compound  case  method  remark  result
bare W(110)  HfCl4 adsorbed on a full inhibitor layer of phenylphosphonic acid (bound by PhPO3H2 → PC6H6O3* + ½ H2; 2.0 per nm²), 1.48 nm² cell  transition-state theory on r2SCAN+rVV10  not checked against measurements; with estimated vibrations  activation energy of non-dissociative desorption at 250 °C (Arrhenius) 1.45 eV; log₁₀ of the Arrhenius prefactor for desorption of the intact molecule, in s⁻¹, at 250 °C 18.3; lg(k_des/s⁻¹), molecular desorption, T = 150 °C 1.0; lg(k_des/s⁻¹), molecular desorption, T = 250 °C 4.3; lg(k_des/s⁻¹), molecular desorption, T = 350 °C 6.6
amorphous HfO2 surface with 6.7 F atoms per nm²  HfCl4 adsorbed, 1.19 nm² supercell  transition-state theory on optB88-vdW//r2SCAN+rVV10  not checked against measurements; includes a rearrangement of the surface; one patch of a glass that a learned potential made; the slab has a lower form  activation energy of non-dissociative desorption at 250 °C (Arrhenius) 1.53 eV; lg(k_des/s⁻¹), molecular desorption, T = 150 °C -0.6; lg(k_des/s⁻¹), molecular desorption, T = 250 °C 2.9; lg(k_des/s⁻¹), molecular desorption, T = 350 °C 5.2; lg(k_des/s⁻¹), molecular desorption, T = 450 °C 6.9
pristine Ru(10-10)  MoCl5 adsorbed on a full inhibitor layer of (dimethylamino)trimethylsilane (bound by SiMe3(NMe2) → SiC5H14N* + ½ H2; 2.2 per nm²), less one molecule per cell,, 0.92 nm² supercell  transition-state theory on r2SCAN+rVV10  not checked against measurements; r2SCAN+rVV10's magnetism here may be an artefact; the inhibitors move aside, over an unknown barrier; with estimated vibrations  activation energy of non-dissociative desorption at 400 °C (Arrhenius) 6.27 eV; log₁₀ of the Arrhenius prefactor for desorption of the intact molecule, in s⁻¹, at 400 °C 19.1; lg(k_des/s⁻¹), molecular desorption, T = 250 °C -41.3; lg(k_des/s⁻¹), molecular desorption, T = 400 °C -27.8; lg(k_des/s⁻¹), molecular desorption, T = 550 °C -19.3
clean (100) surface of TiN  Mo(CO)6 adsorbed on a full inhibitor layer of bis(dimethylamino)dimethylsilane (bound by SiMe2(NMe2)2 → SiC4H12N* + C2H6N*; 1.1 per nm²), less one molecule per cell,, 1.78 nm² supercell  transition-state theory on optB88-vdW//r2SCAN+rVV10  not checked against measurements; its electronic state is in doubt; with estimated vibrations  activation energy of non-dissociative desorption at 250 °C (Arrhenius) 1.55 eV; lg(k_des/s⁻¹), molecular desorption, T = 150 °C 0.4; lg(k_des/s⁻¹), molecular desorption, T = 250 °C 3.9; lg(k_des/s⁻¹), molecular desorption, T = 350 °C 6.3